Formula & Symmetry & Theory & Remark & Result \\
\hline
tetragonal GdTbO2Br2 & P4mm, #99 & r2SCAN+rVV10 shifted to the HSE06 gap & - & index of refraction at 589 nm for light polarized perpendicular to the c-axis 2.06; nc(589 nm) 1.97 \\
orthorhombic Sc6Rh5Au & Cmmm, #65 & r²SCAN & - & occupation n_3d per Sc atom 1.8; normalized first moment of the occupied Sc 3d projected density of states about EF -2.68 eV; occupation n_4d per Rh atom 8.4; normalized first moment of the occupied Rh 4d projected density of states about EF -2.91 eV; occupation n_5d per Au atom 9.5; normalized first moment of the occupied Au 5d projected density of states about EF -5.79 eV \\
cubic La3Fe4Si4 & I-43m, #217 & r²SCAN & - & V/N 18.9 Å^3/atom \\
orthorhombic MgNi5P3 & Cmcm, #63 & r²SCAN & - & Ni 3d projected DOS at the Fermi level (states/eV per Ni atom) 0.46; P 3p projected DOS at the Fermi level (states/eV per P atom) 0.31 \\
tetragonal MnNi2Au & P4/mmm, #123 & r²SCAN & - & 400–700 nm absorption cross section per volume of a sphere in water in the small-particle limit 12 μm²/μm³; 700–1350 nm absorption cross section per volume of a sphere in water in the small-particle limit 5.8 μm²/μm³ \\
orthorhombic Y4AuCSb & Cmcm, #63 & r²SCAN & - & Y 4d projected DOS at the Fermi level (states/eV per Y atom) 0.38; Au 5d projected DOS at the Fermi level (states/eV per Au atom) 0.046; C 2p projected DOS at the Fermi level (states/eV per C atom) 0.047; Sb 5s projected DOS at the Fermi level (states/eV per Sb atom) 0.003; Sb 5p projected DOS at the Fermi level (states/eV per Sb atom) 0.059 \\
rhombohedral K4BaF6 & R-3c, #167 & HSE06 & - & calculated band gap 7.46 eV \\
orthorhombic Sr2PtCuAl4 & Amm2, #38 & r²SCAN & metallic, and in good metals electrons carry most of the heat & B/G ratio 1.50; longitudinal wave speed cL 4.67 km/s; shear sound velocity 2.77 km/s; vm 3.07 km/s; Debye temp. 326 K; theoretical minimum κL 0.72 W m-1 K-1 \\
rhombohedral CrSb3(PO4)6 & R3, #146 & r2SCAN+U & - & calculated direct band gap deformation potential ∂Eg,dir/∂ln V -4.88 eV; logarithmic volume derivative of the magnetic moment 0.00; K 72.4 GPa \\
tetragonal Ni5ZnS & P4/mmm, #123 & HSE06 & - & calculated band gap 0.00 eV \\
tetragonal LaPt2Al2 & P4/nmm, #129 & r²SCAN & - & lightness in the CIE L*a*b* color space 78; a* 3; yellowness (b*) 5; chroma (C*ab) 6 \\
orthorhombic Rb4OBrCl & Cmcm, #63 & r2SCAN+rVV10 & - & effective electron mass in the c direction 0.42 m_0; electron effective mass me* along the a direction 0.42 m_0; electron effective mass along [010] 0.49 m_0 \\
CaMg6ZnO8 & P4/mmm & r²SCAN & - & energy above the convex hull 84 meV/atom; atomisation energy per atom 5.04 eV atom⁻¹; density ρ 3.93 g cm⁻³ \\
Y4CoTe & Pnma & r²SCAN & - & density of states at the Fermi level 0.49 per eV per atom \\
orthorhombic PSI & P212121, #19 & r2SCAN+rVV10 & - & energy offset between the first and second valence bands 0.00 eV \\
hexagonal Ti2PtCuGa2 & P-6m2, #187 & r²SCAN & - & calculated band gap with SOC 0.00 eV \\